We ran r2SCAN+rVV10 on an unsupported 10-cation-layer (110) slab cleaved from ferroelectric o-HfO2 (Pca21) (bulk P ∥ c, clean slab) (remark: not checked against measurements) and found that its spacing between cation layers 1 and 2 (counted from the surface, mean of both faces) is 1.299 Å, its spacing between cation layers 2 and 3 (counted from the surface, mean of both faces) is 2.202 Å, its spacing between cation layers 3 and 4 (counted from the surface, mean of both faces) is 1.495 Å, its spacing between cation layers 4 and 5 (counted from the surface, mean of both faces) is 2.087 Å and its spacing between cation layers 5 and 6 (counted from the surface, mean of both faces) is 1.539 Å.
We ran r2SCAN+rVV10 on a free-standing (111) slab of monoclinic (P21/c) ZrO2 with 5 cation layers (each surface carrying 1 added HF per 49 Å²) (remark: not checked against measurements) and found that its spacing between cation layers 1 and 2 (counted from the surface, mean of both faces) is 2.845 Å and its spacing between cation layers 2 and 3 (counted from the surface, mean of both faces) is 2.850 Å.
We ran r2SCAN+rVV10 on a free-standing (110) slab of monoclinic (P21/c) Hf0.5Zr0.5O2 with 8 cation layers (interleaved Hf and Zr planes, both faces modified with 1 NH-for-O replacement(s) each per 38 Å² cell) (remark: not checked against measurements; sensitive to the arrangement of H) and found that its spacing between cation layers 1 and 2 (counted from the face with the higher vacuum level) is 1.284 Å, its spacing between cation layers 2 and 3 (counted from the face with the higher vacuum level) is 2.250 Å, its spacing between cation layers 3 and 4 (counted from the face with the higher vacuum level) is 1.442 Å, its spacing between cation layers 4 and 5 (counted from the face with the higher vacuum level) is 2.168 Å, its spacing between cation layers 5 and 6 (counted from the face with the higher vacuum level) is 1.440 Å and its spacing between cation layers 6 and 7 (counted from the face with the higher vacuum level) is 2.250 Å.